First-principles data

Formula	Case	Functional	Remark	Result
O interstitial defect in amorphous InGaZnO4	site forming a peroxide in charge state 0, one O bonded to Ga (1.88 Å) and Zn (2.07 Å), the other to two Zn (2.00 and 2.22 Å), Fermi level at the CBM, relative to ½O2	DD-PBE0	a learned potential made the glass; not checked against measurements, and a related check on crystals missed; one site in one model	E^f (q = 0) 1.17 eV
SiHOC(CH3)(CHC(CH3)(O)) adsorbed on Mo(110)	-	RPBE//rev-vdW-DF2	the same calculation in rev-vdW-DF2 missed its lab check	E_form using CH4, H2O, SiH4 and H2 gases as references 4.55 eV
O_i in a-In-Ga-Zn-O (In:Ga:Zn = 4:2:3)	at a site where it rests at charge 0 as a peroxide ion, with O bonded to In at 2.12 Å, In at 2.20 Å, In at 2.55 Å, and O bonded to Zn at 1.94 Å, In at 2.18 Å, Ga at 2.23 Å, Fermi level at the conduction band minimum, against ½O2	HSE06 (relaxed in HSE06)	a learned potential made the glass; not checked against measurements, and a related check on crystals missed; one site in one model; includes a lasting rearrangement of the glass	E^f (q = -1) 0.45 eV; E^f (q = -2) -0.84 eV
W(CH2)(CH3) adsorbed on Si-terminated tetragonal WSi2(112)	-	optB88-vdW//rev-vdW-DF2	the same calculation in rev-vdW-DF2 missed its lab check	energy of formation from W(s), CH4(g) and H2(g) 1.36 eV